Calculated properties

According to ωB97X-D3(BJ), the activated complex through which SiF4 and SiH2Cl2 exchange ligands in the gas phase to form SiHF3 and SiHCl2F (singlet-state reaction) has a Si-F distance (forming bond) of 1.88 Å and a Si-F Mayer bond order (forming bond) of 0.53. According to ωB97X-D3(BJ), the transition state of the gas-phase protolysis SiF3I + HI → SiF2I2 + HF (singlet path) has a Si-F distance (breaking bond) of 1.86 Å, a Si-F Mayer bond order (breaking bond) of 0.60, a H-I distance (breaking bond) of 2.01 Å, a H-I Mayer bond order (breaking bond) of 0.38, a Si-I distance (forming bond) of 2.71 Å and a Si-I Mayer bond order (forming bond) of 0.75. According to ωB97X-D3(BJ), the homogeneous gas-phase protolytic reaction between SiF4 and PH3 producing PH2SiF3 and HF has a Si-F distance (reacting bond in the first reactant) of 1.57 Å, a Si-F Mayer bond order (reacting bond in the first reactant) of 1.20, a Hirshfeld charge on the Si in the first reactant of 0.69 e, a H-P distance (reacting bond in the second reactant) of 1.42 Å and a H-P Mayer bond order (reacting bond in the second reactant) of 0.98.